[r2SCAN meta-GGA] interstitial C near the interface of amorphous Al2O3 on amorphous InGaZn4O7, 1.8 Å into the amorphous InGaZn4O7 from interface 1, bonded to 3 O at charge +4, bonded to 1 O + 2 Zn at charge 0 (remark: one site in one model; one charge is only metastable; a lower electronic state wasn't relaxed; not converged with the cell's size; its depth differs with its charge; the same calculation in HSE06 missed its lab check): (+2/0) charge transition level above the VBM of amorphous InGaZn4O7 = 2.39 eV
[HISS] near-interface Al_Hf in an a-HfO2/a-InGaZn4O7 stack, at a depth of 1.0 Å in amorphous HfO2 from interface 1, 5-fold coordinated by O (remark: one site in one model; a metastable level in HSE06; the same calculation in HSE06 missed its lab check): (0/-1) charge transition level above the VBM of amorphous InGaZn4O7 = 1.52 eV